Simulation summary

Formula & Space group & Method & Result \\
\hline
AcIBrF & R3m & HSE06 & calculated lowest direct bandgap 4.58 eV; bandgap calculated with spin–orbit coupling (SOC) 4.18 eV; calculated direct gap E_g,dir with spin-orbit coupling included 4.22 eV \\
C₁₆H₁₀BrNO₃ & P1̄ & HSE06 & calculated lowest direct bandgap 2.84 eV; bandgap calculated with spin–orbit coupling (SOC) 2.71 eV \\
CuPd₃Co & C2/m & r2SCAN & magnetic moment on the cobalt atom 2.29 Bohr magnetons \\
Ni₄Ti₃P₄ & Immm & HSE06 & calculated energy gap 0.0 eV \\